We ran the filling of voids (a learned potential's choice of filling) on orthorhombic Ni4ZnIn (Amm2, No. 38) (element: H) and found that its number of H atoms inserted per formula unit is 1.
We ran the filling of voids (a learned potential's choice of filling) on L12 Mn3Ir (Pm-3m) (element: H) and found that its number of H atoms inserted per formula unit is 1.